First-principles data

## wurtzite AlN (#186), magnesium–calcium defect pair (Mg_Al–Ca_Al), charge +1, spin 3/2, about Cs symmetry, nucleus: Al with 4 N at 1.85 to 1.95 Å, 4.08 Å from the atom with the most spin, mean of 2 alike
DFT-HSE06 results
remark: a state with opposed spins is lower; the ground state is unsure; the isotropic part lacks core polarization
²⁷Al Fermi contact coupling A_iso: -7.20 MHz
²⁷Al anisotropic hyperfine constant b (A∥ = a + 2b): 0.31 MHz

## alpha-Al₂O₃ (#167), hydrogen–hafnium defect pair (Hᵢ–Hf_Al), charge +1, spin 1/2, about C1 symmetry, nucleus: Al with 6 O at 1.84 to 2.01 Å, 3.49 Å from the atom with the most spin
DD-PBE0 on HSE06 geometries results
remark: this charge is never the stable one; the isotropic part lacks core polarization
²⁷Al Fermi contact coupling A_iso: 4.89 MHz
²⁷Al anisotropic hyperfine constant b (A∥ = a + 2b): 0.99 MHz